{"formula": "In2PSb", "sg": "P3m1", "xc": "PBE", "volume per atom [Å³/atom]": 31.3}
{"formula": "Cd2SeTe", "sg": "R-3m", "xc": "LDA", "volume per atom [Å³/atom]": 24.2}